Simulation summary

Crystal & Symmetry & System & Theory & Remark & Result & measured \\
\hline
tungsten molybdenum selenide WMo3Se8 & Pmm2 & +3.6% shear deformation between [100] and [010] & PBE+D3(BJ) & - & m_h* (harmonic average over directions) 0.903 m_0; ΔE vs. the undeformed cell 1.779 meV/atom; shear component of the stress tensor 0.766 GPa & - \\
tin diselenide (SnSe2) & - & sheet, in-plane ε_xx = ε_yy = -1.2% & SevenNet-l3i5 (machine-learned potential) & - & lowest zone-center optical phonon frequency (negative if imaginary) 97.26 1/cm & - \\
intermetallic AuPb2Sn2 & Ccc2 & - & r2SCAN meta-GGA & - & length of lattice vector a 6.745 Å; b lattice parameter 12.08 Å; lattice parameter c 6.739 Å; volumetric mass density 10.27 g/cc; nearest-neighbor distance averaged over all atoms 2.928 Å & - \\
BiAsPI & P3m1 & at 2 GPa & DFT (PBEsol) & - & relative volume change -3.997 % & - \\
Ge3Si3N8 & Cc & under biaxial strain of -0.75% in the (001) plane & DFT (PBE) & - & electron effective mass 0.38 m_0 & - \\
intermetallic PdCuTi4 & P4/mmm & - & vdW-DF & - & DOS within ~0.2 eV of E_F 1.623 states/eV per atom; spin polarization P close to the Fermi level 2.15 %; largest atomic spin magnetic moment 0.410 Bohr magnetons & - \\
Zn2GeSiN4 & P21 & +3% biaxial strain in the (001) plane & MACE-MPA-0 (machine-learned potential) & - & atomic volume 11.7 Å³/atom & - \\
bismuth ruthenium aluminum oxide Bi2RuAlO6 & R-3 & - & DFT (PBEsol) & - & volumetric mass density 9.294 g/cc; nearest-neighbor distance averaged over all atoms 2.020 Å; length of lattice vector a 5.590 Å; lattice parameter c 12.71 Å; mean Ru-site bond distance (CN = 6) 2.050 Å & - \\
intermetallic Ti4CoAl7 & Imm2 & - & SCAN & - & DOS within ~0.4 eV of E_F 0.574 states/eV per atom & - \\
PbGe2Te2Se & P1 & - & DFT (PBEsol) & - & formation energy -0.21 eV per atom & - \\
intermetallic PtCu3Al8 & C222 & under biaxial strain of +1.5% in the (001) plane & DFT (PBEsol) & - & length of lattice vector a 4.981 Å; b lattice parameter 8.610 Å; lattice parameter c 8.462 Å; volumetric mass density 5.505 g/cc; nearest-neighbor distance averaged over all atoms 2.550 Å; shortest Pt–neighbor distance in the first coordination shell 2.491 Å & - \\
Ga4PN3 & P-43m & under biaxial strain of -2% in the (111) plane & GFN1-xTB (tight binding) & - & ΔE vs. the undeformed cell 7.035 meV/atom; avg. in-plane stress (+ = tension) -3.824 GPa & - \\
VSSe & - & sheet, in-plane ε_xx = ε_yy = -0.5% & PBE+U & - & net spin moment 0.33 Bohr magnetons per atom & - \\
barium strontium iridium oxide Ba2SrIrO6 & Fm-3m & - & r2SCAN meta-GGA & not the ground state & DOS within ~0.2 eV of E_F 0.932 states/eV per atom; largest atomic spin magnetic moment 0.000 Bohr magnetons & - \\
C3Si5 & Cm & - & DFT (PBE) & doubtful: it includes the strain energy of another functional's geometry & formation energy 0.50 eV per atom & - \\
cubic lead zirconate & Pm-3m & - & DFT (PBE) & - & G_H 78.13 GPa; Hill Young's modulus E_H 201.0 GPa; elastic modulus C11 294.0 GPa; elastic modulus C12 88.13 GPa; elastic modulus C44 64.88 GPa; ν (Hill average) 0.286 & C11 = 212.3 GPa (cubic perovskite, single crystal, paraelectric phase, about 151 K above the antiferroelectric transition, Brillouin light scattering), C44 = 62.6 GPa (cubic perovskite, single crystal, paraelectric phase, close to the antiferroelectric transition temperature, Brillouin light scattering) \\